Simulation summary

1. Be4Cu3Ni (Im-3m): r2SCAN mean atomic volume 9.3 Å³/atom
2. Ru3Ti3SiP2 (P-62m): r²SCAN+rVV10 compression modulus 234 GPa